Calculated properties

According to DFT (r2SCAN), Ca₂CoNi₃ (C2/m) (+2.4% uniaxial strain along [010]) has a density of states within about 0.4 eV of the Fermi level of 0.732 states/eV per atom, a largest spin moment on one atom of 1.805 μB, an energy relative to the unstrained cell of 2.804 meV/atom and a uniaxial stress, positive in tension of 2.381 GPa. At the DFT (LDA) level, PuPd₂Si₂ (I4/mmm) shows a density of states within about 0.4 eV of the Fermi level of 1.681 states/eV per atom and a largest spin moment on one atom of 4.775 μB.